Simulation summary

- rocksalt tin selenide, W incorporated on the Sn sublattice, 1 out of 16: DFT-r2SCAN (remark: doubtful: the moment doesn't fit the electron count, so bands are partly filled on this k-mesh) net magnetic moment of the simulation cell (spin only) 3.273 μ_B, maximum local spin moment 2.082 μ_B
- TiMoSi in P-62m, (10-10) surface, 11.9 Å film: DFT-r2SCAN avg. NN distance r_NN 2.515 Å, geometric slab thickness excluding atomic radii 10.24 Å, minimum distance between any two atoms 2.424 Å
- YGa3Al2 in P-3m1, (10-10) surface, 15.7 Å film: DFT-r2SCAN surface energy σ 0.99 J/m²
- Nb3MoCN2 in Immm, (100) surface, 10.9 Å film: DFT-PBEsol density of states N(E) averaged over approximately E_F ± 0.2 eV 0.413 states/eV per atom